{"formula": "hexagonal Zn3Au7Cu2", "sg": "P-62m", "xc": "DFT-PBE", "D(E) averaged from about 0.4 eV below to about 0.4 eV above E_F [states/eV per atom]": 0.309, "enthalpy of mixing ΔH_mix from the P-6m2 end members Cu3Zn and Au3Zn [meV/atom]": 6.083}
{"formula": "MoN", "sg": "P31c", "xc": "DFT (r2SCAN)", "D(E) averaged from about 0.4 eV below to about 0.4 eV above E_F [states/eV per atom]": 0.363}
{"formula": "face-centered cubic Pd", "case": "Zn_Pd, sublattice concentration 1/27", "xc": "DFT-PBEsol", "remark": "doubtful", "D(E) averaged from about 0.4 eV below to about 0.4 eV above E_F [states/eV per atom]": 1.399}
{"formula": "tetragonal TiHf2C3", "sg": "I4/mmm", "case": "B_C (next to 5 Hf and 1 Ti), sublattice concentration 1/15", "xc": "rev-vdW-DF2", "D(E) averaged from about 0.4 eV below to about 0.4 eV above E_F [states/eV per atom]": 0.182}
{"formula": "CaFe2PAs", "sg": "I4mm", "case": "neutral As-on-P antisite, 25-atom cell", "xc": "DFT (LDA)", "D(E) averaged from about 0.4 eV below to about 0.4 eV above E_F [states/eV per atom]": 0.565}
{"formula": "trigonal ordered PtS0.5Se1.5", "sg": "P3m1", "case": "Br_Se (site 1 of 3), sublattice concentration 1/12", "xc": "DFT (LDA)", "D(E) averaged from about 0.4 eV below to about 0.4 eV above E_F [states/eV per atom]": 0.298}
{"formula": "rutile MnO2", "case": "O_i^0, supercell size: 24 atoms", "xc": "r²SCAN+rVV10", "D(E) averaged from about 0.4 eV below to about 0.4 eV above E_F [states/eV per atom]": 0.072, "total spin moment m_s of the cell [Bohr magnetons]": 0.000, "largest single-site spin moment (m_max) [Bohr magnetons]": 2.368}
{"formula": "tetragonal VLaLiO4", "sg": "P4/nmm", "xc": "DFT-PBE", "remark": "doubtful", "D(E) averaged from about 0.4 eV below to about 0.4 eV above E_F [states/eV per atom]": 0.400, "spin polarisation in the vicinity of the Fermi level [%]": 79.10}
{"formula": "trigonal Si3C", "sg": "P3m1", "case": "P_C, sublattice concentration 1/9", "xc": "DFT (LDA)", "D(E) averaged from about 0.4 eV below to about 0.4 eV above E_F [states/eV per atom]": 0.232}
{"formula": "lautite (CuAsS)", "xc": "revPBE+D3(BJ)", "D(E) averaged from about 0.4 eV below to about 0.4 eV above E_F [states/eV per atom]": 0.103}
{"formula": "trigonal ordered W0.375Mo0.625N", "sg": "P3m1", "case": "O_N (site 5 of 8), 12.5% O doping", "xc": "DFT (r2SCAN)", "D(E) averaged from about 0.4 eV below to about 0.4 eV above E_F [states/eV per atom]": 0.434}
{"formula": "tetragonal HfTa2ZrN2", "sg": "P4mm", "case": "Hf_i^0, supercell size: 24 atoms", "xc": "DFT-PBEsol", "D(E) averaged from about 0.4 eV below to about 0.4 eV above E_F [states/eV per atom]": 0.610}
{"formula": "orthorhombic NiPtZrSi2", "sg": "F222", "xc": "DFT-PBE", "D(E) averaged from about 0.4 eV below to about 0.4 eV above E_F [states/eV per atom]": 0.601}
{"formula": "cubic NbZrBa2O6", "sg": "Fm-3m", "xc": "DFT-PBE", "D(E) averaged from about 0.4 eV below to about 0.4 eV above E_F [states/eV per atom]": 0.227}
{"formula": "Hf2Ti2NbC2N3", "sg": "Imm2", "xc": "DFT-PBE", "D(E) averaged from about 0.4 eV below to about 0.4 eV above E_F [states/eV per atom]": 0.345}
{"formula": "hexagonal Bi2Tl", "sg": "P6/mmm", "xc": "PBE+D3(BJ)", "D(E) averaged from about 0.4 eV below to about 0.4 eV above E_F [states/eV per atom]": 0.424}
{"formula": "orthorhombic PdPtSi2", "sg": "Pmn21", "case": "Sb_Si (site 2 of 2), 6.25% Sb doping", "xc": "DFT (r2SCAN)", "D(E) averaged from about 0.4 eV below to about 0.4 eV above E_F [states/eV per atom]": 0.268}
{"formula": "TaRe", "sg": "Cmmm", "case": "neutral Re vacancy, 32-atom cell", "xc": "DFT (r2SCAN)", "D(E) averaged from about 0.4 eV below to about 0.4 eV above E_F [states/eV per atom]": 0.493}
{"formula": "MgGa3", "sg": "P63/mmc", "xc": "SCAN", "remark": "doubtful", "D(E) averaged from about 0.4 eV below to about 0.4 eV above E_F [states/eV per atom]": 0.385}
{"formula": "A15 HgTi3", "sg": "Pm-3n", "case": "Va_Hg^0, supercell size: 32 atoms", "xc": "DFT-PBE", "D(E) averaged from about 0.4 eV below to about 0.4 eV above E_F [states/eV per atom]": 1.259}
{"formula": "hexagonal Sc5Si3", "sg": "P63/mcm", "case": "Ti_Sc (8-fold site), 5% Ti doping", "xc": "DFT-PBEsol", "remark": "doubtful: the average over energy may be far from the value at the Fermi level itself, and can even change the other way", "D(E) averaged from about 0.4 eV below to about 0.4 eV above E_F [states/eV per atom]": 0.744}
{"formula": "hexagonal Al9Fe2Ba", "sg": "P6/mmm", "xc": "DFT-PBE", "remark": "doubtful", "D(E) averaged from about 0.4 eV below to about 0.4 eV above E_F [states/eV per atom]": 0.527}
{"formula": "TaNbS2Se2", "sg": "P-6m2", "case": "neutral Nb vacancy, 24-atom cell", "xc": "DFT (LDA)", "D(E) averaged from about 0.4 eV below to about 0.4 eV above E_F [states/eV per atom]": 0.630}
{"formula": "TiNbAlC", "sg": "P-6m2", "case": "Sn substituting for Al (next to 6 Al and 6 Ti), 12.5% Sn", "xc": "WC", "D(E) averaged from about 0.4 eV below to about 0.4 eV above E_F [states/eV per atom]": 0.352}